Within PBE+D3(BJ), ordered BiTe₀.₅Se₀.₅ (space group P3m1, No. 156) is found to have an a of 4.319 Å, a c lattice constant of 23.25 Å, a density of 8.284 g/cm^3 and a nearest-neighbor distance averaged over all atoms of 3.029 Å.

Mn₃AgN (space group P4̄m2, No. 115) was studied in HSE, where its magnetic moment per atom equals 0.00 μ_B/atom.